DFT results

At the r²SCAN on r²SCAN+rVV10 geometries level, a C atom (in C3H9Si; bonded to 3 H and Si, and to Y of the surface) of reacted SiMe3Cl (split into C3H9Si (on O and Y) and Cl (on Y)) on bixbyite Y<sub>2</sub>O<sub>3</sub> exposing an adsorbate-free (111) plane (coverage = 0.52/nm2) (remark: other products may be lower) shows a ground-state q<sub>Bader</sub>(C) of -0.78 e, a QTAIM charge of C in the presence of the core hole, including the hole's charge of -1.40 e and an extra electrons in the adsorbate's Bader volumes with the core hole relative to the ground state (overestimate of charge transfer) of 0.12.
According to HSE06 hybrid DFT, Os<sub>Ga</sub> in beta-Ga<sub>2</sub>O<sub>3</sub> (#12) (charge +2, spin 3/2, on the Ga site with 6 O at a mean 2.00 Å, about Cs symmetry, nucleus: O with 2 Ga at 1.90 to 2.06 Å and 1 Os at 1.92 Å, 1.92 Å from the atom with the most spin, mean of 2 alike) has an isotropic hyperfine interaction with the oxygen-17 nucleus of -5.30 MHz, a ¹⁷O anisotropic hfi parameter (A∥ − a)/2 of -5.79 MHz, a ¹⁷O quadrupolar coupling constant C<sub>Q</sub> of 4.75 MHz, a η<sub>Q</sub> of 0.71, a N↑ − N↓ in the atom's Voronoi cell of 0.179 electrons and a local s-channel spin population (PAW-sphere projection) of 0.003 electrons.
According to LDA on r²SCAN+rVV10 geometries, a free-standing (100) film of 7 cation layers cut from rock salt (Fm-3m) MgO (3×3 cell, bare, doped with 1 Ba for Mg per 79 Å² cell, dopants in the second cation layer) (remark: the same calculation in r2SCAN+rVV10 missed its lab check) has an E<sub>seg</sub> of Ba referenced to the middle of the film, negative = favorable of -0.390 eV per Ba.
According to r2SCAN meta-GGA, C on Ge's site next to C on Ge's site in diamond-cubic Ge (Fd-3m) (net spin 0 μB at charge 0 and 1 μB at charge -1) (remark: the pair isn't bound at some charges; one vibration describes it poorly; such barriers missed their lab check, and real ones can be far lower) has a hole capture barrier E<sub>b</sub> (classical, CCD, initial charge state q = -1) of 0.17 eV.
At the r2SCAN meta-GGA level, Ni-doped Al Σ5 (210)[001] symmetric tilt grain boundary (fcc) (most energetically favourable site, 1 impurity atom per 0.89 nm²) (remark: may depend on the cell's size) shows a r<sub>min</sub>(Ni–Al) measured from the solute of 2.39 Å and a site volume of the Ni solute from Voronoi tessellation of 12.4 Å3.
At the HSE06 ΔSCF level, an Al atom (bonded to 5 O at 1.81 to 2.11 Å; 2.0 Å from the defect's centre; 2.5 Å into the amorphous Al2O3 from the interface) at an O vacancy (charge 0; 1.9 Å into the amorphous Al2O3 from the interface) in a stack of amorphous Al<sub>2</sub>O<sub>3</sub> on an amorphous InGa<sub>3</sub>Zn<sub>2</sub>O<sub>8</sub> substrate (remark: atoms' shifts narrowly missed their lab check; one small model of the interface; the frozen core made Al's shifts 12% off in test molecules) shows an Al 2p CLS vs. the same atom with the defect absent of 0.60 eV.
At the r²SCAN+rVV10 level, the band of the bend of IrH bonded to 9 Ir (the lower in wavenumber of 2 such; one mode per cell) at the reacting site before the step Br* + H* → HBr (earlier: HBr dissociates at a bond to H) on clean Ir(111) (A<sub>cell</sub> = 1.0 nm²) (remark: such values missed their lab check in r2SCAN+rVV10) shows a harmonic frequency of 422 cm^-1 and a ν̃_harm with H replaced by ²H of 300 cm^-1.
At the LC-ωPBE-D3(BJ)/SMD//B3LYP-D4 level, the In–O scission reaction between H<sub>3</sub>PO<sub>4</sub> and a water-solvated indium silicate cluster (In(OH)<sub>2</sub>(H<sub>2</sub>O)-OSi(OH)<sub>3</sub>) (3 additional explicit water molecules, 1 M etchant, pathway in which the metal first binds the incoming group) (remark: this method missed its lab check; includes the metal's uptake of water; the metal may hold too few waters; forms with a further bridge, which can be much lower, were left out) shows a relative free energy of the product complex (PC) at 25 °C, with the sum of the isolated reactants set to zero of -71.3 kJ/mol.
According to HSE06 on r²SCAN geometries, MgZnO<sub>2</sub> (Pmc21) with Sb replacing 12.5% of the Mg atoms, i.e. 2.6×10²¹ Sb atoms per cm³ (chemically ordered alloy, neutral supercell dopants, host r2SCAN lattice constants, m site symmetry, SOC neglected) (remark: not checked against measurements; the host is distorted throughout the cell; another form is close in energy, and other methods may prefer it) has a computed mean energy of the minority-spin Sb s level in the gap (above the valence band edge) of 1.10 eV, a computed bottom of the minority-spin Sb s level in the gap (above the valence band edge) of 1.04 eV, a computed top of the minority-spin Sb s level in the gap (above the valence band edge) of 1.15 eV, a filling of the minority-spin Sb s level in the gap of 100 % and a share on Sb of the minority-spin Sb s level in the gap of 29 %.
According to RPBE//rev-vdW-DF2, atomic H adsorbed on Si-terminated Mo3Si(110) precovered with 11.8 Si per nm² (1.35 nm² cell) (remark: the same calculation in rev-vdW-DF2 missed its lab check on clean surfaces; the surface itself rearranges) has an energy of formation from H<sub>2</sub>(g) of -0.25 eV and an adsorption energy difference from the bare surface (positive if weaker) of -0.32 eV.
At the r²SCAN+rVV10 level, a Si dangling bond (backed by one Ge, one O and one Si) near the interface of HfO<sub>2</sub>/SiO<sub>2</sub> on Si<sub>0.5</sub>Ge<sub>0.5</sub>(001) strained to Si (0.7 Å into the Si0.5Ge0.5 from interface 1, the upper (001) face of Si0.5Ge0.5 against SiO2, total charge 0, reaction: Si• + NH3 → Si-NH2 + H) (remark: one path at one site in one model; the released atom ends up bonded, not free; not checked against measurements) shows an energy of the initial state with respect to the neutral dangling bond plus free NH<sub>3</sub> of -2.14 eV, a transition-state energy relative to the isolated neutral dangling bond and gas-phase NH<sub>3</sub> of 0.66 eV and an E<sub>FS</sub> relative to neutral DB + NH<sub>3</sub>(g) of -0.90 eV.
According to HSE06 on r²SCAN+rVV10 geometries, AlN (wurtzite), Zn content 8.33% and Zr content 8.33% of cation sites ((0001) layer under equibiaxial strain of -2%, one Al<sub>40</sub>Zn<sub>4</sub>Zr<sub>4</sub>N<sub>48</sub> special quasi-random cell, domain-wall-free polarity inversion through the h-BN-like layered structure) (remark: not checked against measurements) has an energy barrier to polarisation reversal, ΔE<sub>b</sub> of 498.1 meV per formula unit.
At the HISS level, a complex of one oxygen vacancy and 2 fluorine atoms near the interface of SiO<sub>2</sub> on the polar surfaces of Al<sub>0.25</sub>Ga<sub>0.75</sub>N (a-SiO<sub>2</sub>, 1.0 Å from interface 1 on metal-polar Al<sub>0.25</sub>Ga<sub>0.75</sub>N(0001)) (remark: one site in one model; one charge is only metastable; the same calculation in HSE06 missed its lab check) shows a thermodynamic charge-state transition energy (+1/0) from the valence band top of Al<sub>0.25</sub>Ga<sub>0.75</sub>N of -0.33 eV.
At the r²SCAN+rVV10//rev-vdW-DF2 level, the reaction Ni(CH2CHCH2)* → Ni* + CH2CHCH2* on Si-terminated NiSi2(111) precovered with 7.8 Si per nm² (1.15 nm² cell) (remark: the same calculation in rev-vdW-DF2 missed its lab check on clean surfaces' barriers; the saddle has no imaginary mode on a rigid slab; DFT didn't follow the whole path; the clean surface's value is doubtful; it binds differently on the clean surface) shows a transition-state energy relative to that on the clean surface, both referenced to the gas phase of 0.48 eV.
According to DFT (PBEsol), the band of the antisymmetric C-H stretch of CH3 bonded to three Mo (the lower in wavenumber of 2 such; one mode per cell) at the reacting site after the step NMe2* → NMe* + CH3* (earlier: NMe2 is adsorbed alone) on clean Mo(110) (A<sub>cell</sub> = 1.1 nm²) (remark: the product may have lower forms) has an average length of the stretching bonds of 1.137 Å.
At the r²SCAN+rVV10 level, an O atom (bonded to C) of intact adsorbed CoCp(CO)2 on clean anatase TiO<sub>2</sub>(101) (coverage = 0.86/nm2) shows an O–C bond length of 1.15 Å and a Δz above the uppermost heavy atom of the adsorbate-free surface of 2.5 Å.
At the DD-RSH-CAM level, P<sub>S</sub> in ordered ZnSe<sub>0.25</sub>S<sub>0.75</sub> (#215) (alloy with an ordered atomic arrangement) (remark: this method missed its lab check on levels) shows an emission bandwidth at room temperature for electron capture by a center of charge 0 of 0.41 eV.
At the HSE06 on r²SCAN geometries level, a Ga atom (bonded to 4 O; 3.56 Å from the defect) at an O vacancy holding one H (charge +1; as H on metal; the missing O was bonded to 3 Ga; nearest metals Ga at 1.6 Å, Ga at 2.2 Å, Ga at 2.7 Å, Zn at 3.2 Å and Ga at 3.5 Å) in non-crystalline Ga-Zn oxide of metal composition Ga:Zn = 2:1 (remark: such values missed their lab check; a learned potential made the glass) shows a ⁷¹Ga quadrupolar coupling constant C_Q of -9.9 MHz.
At the r²SCAN+rVV10 on r²SCAN geometries level, interstitial Mg in a-SiCN:H with 21 at.% H (average of the lowest-energy sites of the cells) (remark: not checked against measurements; the glass is a bond-switching model; the guest binds to a flaw of the glass in some cells; a charge between them is left out, as it didn't stay on the guest) shows an E(0/2+) - E<sub>VBM</sub> of 1.06 eV.
At the r²SCAN-D4/SMD//B3LYP-D4 level, the reaction in which OH⁻, accompanied by N(CH<sub>3</sub>)<sub>4</sub>⁺, splits the Si–N bond of the silicon nitride model fragment Si(NHSiH<sub>3</sub>)(NH<sub>2</sub>)<sub>2</sub>-NHSiH<sub>3</sub> in an aqueous medium (associative reaction path, 1 M etchant as a preformed complex, 3 added explicit waters) (remark: this method missed its lab check; the change with temperature is unreliable; ωB97M-V's Si-N barriers are far below those from measured etch rates) shows a per-bond log10 TST rate (rate in s⁻¹) for 1 M preassociated etchant at T = 80 °C of 3.9.
At the r2SCAN meta-GGA level, an In atom (bonded to 5 O; to 6 O without the defect; 2.93 Å from the defect) at interstitial H (charge -1; as H on metal; nearest metals In at 1.8 Å, In at 2.0 Å, Zn at 2.5 Å, Zn at 2.7 Å and In at 2.9 Å) in amorphous In-Ga-Zn oxide (In:Ga:Zn = 5:1:3) (remark: not checked against measurements; a learned potential made the glass; usually not the lowest form at this charge; without the cell's charged background, about 0.2 eV higher per unit of positive charge; with the core hole its sign may differ) shows an In 1s BE shift (initial state only) vs. mean In BE of the defect-free film of 0.01 eV and an initial-state ΔBE(In 1s) vs. the same atom without the defect of -0.23 eV.
At the DFT (PBEsol) level, the band of the symmetric C-H stretch of CH3 bonded to C (one mode per cell) at the reacting site after the step N-Hf(NH2)(NEtMe)2* + NH3 → N-Hf(NH2)2(NEtMe)* + HNEtMe (earlier: Hf(NEtMe)4 binds at N-H and loses NEtMe as HNEtMe, then NH3 replaces the grafted group's NEtMe with NH2, releasing HNEtMe) on (0001) surface of β-Si<sub>3</sub>N<sub>4</sub> bearing 6.0 NH<sub>2</sub> and 6.0 NH per square nanometer (A<sub>cell</sub> = 1.5 nm²) (remark: such values missed their lab check in r2SCAN+rVV10; the product may have lower forms) shows a harmonic frequency of 2938 cm^-1.
At the r2SCAN meta-GGA level, a Zn atom (bonded to 3 O and 1 H; to 4 O without the defect; 1.58 Å from the defect) at an O vacancy holding one H (charge -1; as H on metal; the missing O was bonded to 4 Zn; nearest metals Zn at 1.6 Å, Zn at 1.8 Å, Zn at 1.8 Å, Zn at 2.3 Å and Zn at 3.1 Å) in amorphous In-Ga-Zn-O (In:Ga:Zn = 1:3:6) (remark: not checked against measurements; a learned potential made the glass; metals trap two of the electrons, and in HSE06 such forms are almost never as stable as charge +1; without the cell's charged background, about 0.2 eV higher per unit of positive charge; with the core hole its sign may differ) shows a Zn 1s BE shift (initial state only) vs. mean Zn BE of the defect-free film of 0.80 eV and an initial-state ΔBE(Zn 1s) vs. the same atom without the defect of 0.48 eV.
At the transition-state theory on ωB97M-V//r²SCAN+rVV10 level, the reaction O-AlMe(OiPr)* + O3 → O-AlMe(OCMe2-OOOH)* (oxidant's insertion; following O-H* + AlMe2(OiPr) → O-AlMe(OiPr)* + CH4; the grafted Al is bonded to one O and one OH of the surface) on (0001)-oriented α-Al<sub>2</sub>O<sub>3</sub> with a hydroxylated surface, 15.3 bridge-bonded OH per nm² (lateral cell area of 1.37 nm²) (remark: not checked against measurements; a barrierless path may exist; a higher saddle may lie on the way; a lower path may exist; a spin crossing wasn't calculated; one determinant describes ozone poorly) shows a log10 of the rate in s⁻¹ per unoccupied site for gas-phase reactant at 1 Torr crossing the barrier at 300 °C of 1.3 and a log10 of the rate in s⁻¹ per unoccupied site for gas-phase reactant at 1 Torr crossing the barrier at 400 °C of 1.5.